Calculated properties

When the Langmuir–Hinshelwood step Si2H6* + I* → SiH3SiH2* + HI* on I-precovered (5.9 I per nm²), Si-terminated Mo3Si(110) (lateral cell area: 1.35 nm²) is calculated with rev-vdW-DF2 (remark: the barrier may be too high, as the path starts above the reactants' lowest state; the layer rearranges into a higher form than its reference, and a lower one may exist), the Si-H bond length in the transition state (breaking bond) is 2.06 Å, the transition-state H–I distance for the bond being formed is 1.90 Å, the TS imaginary mode frequency with a frozen slab (absolute value) is 515 1/cm, the net atomic Bader charges summed over the adsorbate in the transition state is -0.43 e and the zero-point energy correction to the forward activation energy is -0.11 eV.